First-principles data

Q: What does r2SCAN meta-GGA give for Al-site W at the commensurate Al₃Sc(111)/TiN(111) heterointerface, N-terminated on the TiN side (lowest-energy site, one solute atom per 0.87 nm², 1:4 surface unit cell match, twist angle 0°, TiN strain -3.4% and -3.4%) (remark: an idealized interface, with no sites tried inside the TiN; a lower, rearranged form isn't counted)?
A: The minimum W-Al distance from the solute is 2.76 Å, the minimum W-Sc distance from the solute is 2.82 Å, the Bader partial charge of the W impurity atom is -2.12 e and the tungsten solute atomic volume from Voronoi analysis is 16.2 Å3.